BaAu4Si2 (space group Cmmm) was studied in DFT (r2SCAN), where its average Ba Bader charge equals 1.32 e, its average Au Bader charge equals -0.54 e and its average Si Bader charge equals 0.41 e.
Within r2SCAN+rVV10, Cs2CdHfTe4 (space group Fddd, #70) is found to have an average Cs Bader charge of 0.80 e, an average Cd Bader charge of 0.49 e, an average Hf Bader charge of 1.71 e and an average Te Bader charge of -0.95 e.
Within r2SCAN+rVV10, CsGdZnS3 (space group Cmcm, #63) is found to have an average Cs Bader charge of 0.83 e, an average Gd Bader charge of 1.93 e, an average Zn Bader charge of 0.86 e and an average S Bader charge of -1.20 e.
Within DFT (r2SCAN), NaIF4 (space group I4/mcm, #140) is found to have an average Na Bader charge of 0.93 e, an average I Bader charge of 1.92 e and an average F Bader charge of -0.71 e.
Within r2SCAN+rVV10, C13H19NO3 (space group P21) is found to have an average C Bader charge of 0.22 e, an average H Bader charge of 0.10 e, an average O Bader charge of -1.19 e and an average N Bader charge of -1.06 e.
La3AgSn2 (space group Pnma, #62) was studied in DFT (r2SCAN), where its average La Bader charge equals 1.30 e, its average Ag Bader charge equals -0.83 e and its average Sn Bader charge equals -1.53 e.
Li6Sr3Pb5 (space group Immm, #71) was studied in DFT (r2SCAN), where its average Li Bader charge equals 0.85 e, its average Sr Bader charge equals 1.32 e and its average Pb Bader charge equals -1.81 e.
Within DFT (r2SCAN), Sc3Ru (space group Pnma) is found to have an average Sc Bader charge of 1.11 e and an average Ru Bader charge of -3.33 e.
Within r2SCAN+rVV10, Ta2PdSe2S4 (space group C2/m, #12) is found to have an average Pd Bader charge of 0.21 e, an average Ta Bader charge of 2.04 e, an average Se Bader charge of -0.55 e and an average S Bader charge of -0.80 e.
Ti2TaCo3 (space group P4/mmm, #123) was studied in DFT (r2SCAN), where its average Ti Bader charge equals 1.33 e, its average Ta Bader charge equals 0.81 e and its average Co Bader charge equals -1.16 e.
Within DFT (r2SCAN), Ti4V2Al3C3 (space group C2/c, #15) is found to have an average Ti Bader charge of 1.43 e, an average V Bader charge of 1.08 e, an average Al Bader charge of -0.68 e and an average C Bader charge of -1.95 e.
Within DFT (r2SCAN), Ba3Sr3AgIn2 (space group P-62m, #189) is found to have an average Ba Bader charge of 0.89 e, an average Sr Bader charge of 1.18 e, an average Ag Bader charge of -1.91 e and an average In Bader charge of -2.15 e.
La3Cu2Al4 (space group C2/m, #12) was studied in DFT (r2SCAN), where its average La Bader charge equals 1.24 e, its average Cu Bader charge equals -1.52 e and its average Al Bader charge equals -0.17 e.
Within DFT (r2SCAN), Mg6PdAu (space group I4/mmm, #139) is found to have an average Mg Bader charge of 0.89 e, an average Pd Bader charge of -2.64 e and an average Au Bader charge of -2.68 e.
La2GaSi3 (space group Imm2, #44) was studied in DFT (r2SCAN), where its average La Bader charge equals 1.42 e, its average Ga Bader charge equals -0.52 e and its average Si Bader charge equals -0.77 e.
Within DFT (r2SCAN), Y2CuSb (space group Amm2, #38) is found to have an average Y Bader charge of 1.56 e, an average Cu Bader charge of -1.38 e and an average Sb Bader charge of -1.74 e.
AgPd(SO4)2 (space group P-1, #2) was studied in DFT (r2SCAN), where its average Ag Bader charge equals 0.82 e, its average Pd Bader charge equals 1.47 e, its average S Bader charge equals 4.04 e and its average O Bader charge equals -1.30 e.
Within DFT (r2SCAN), olivine-type MgAl2S4 is found to have an average Mg Bader charge of 1.71 e, an average Al Bader charge of 2.36 e and an average S Bader charge of -1.61 e.
Pr2Ni2Sn (space group Immm, #71) was studied in DFT (r2SCAN), where its average Pr Bader charge equals 1.32 e, its average Ni Bader charge equals -0.85 e and its average Sn Bader charge equals -0.93 e.
Within r2SCAN+U, Li4BaCu3F12 (space group Im-3) is found to have an average Li Bader charge of 0.92 e, an average Ba Bader charge of 1.71 e, an average Cu Bader charge of 1.41 e and an average F Bader charge of -0.80 e.
Within DFT (r2SCAN), Rh5Ga2Si (space group Pbam, #55) is found to have an average Rh Bader charge of -0.49 e, an average Ga Bader charge of 0.71 e and an average Si Bader charge of 1.06 e.
CaCuAl (space group Pnma, #62) was studied in DFT (r2SCAN), where its average Ca Bader charge equals 1.32 e, its average Cu Bader charge equals -1.63 e and its average Al Bader charge equals 0.31 e.
Within DFT (r2SCAN), Y5AuIn4 (space group P4/mmm) is found to have an average Y Bader charge of 1.47 e, an average Au Bader charge of -1.79 e and an average In Bader charge of -1.39 e.
Within r2SCAN+U, Li3MnCl6 (space group P21/c, #14) is found to have an average Li Bader charge of 0.92 e, an average Mn Bader charge of 1.62 e and an average Cl Bader charge of -0.73 e.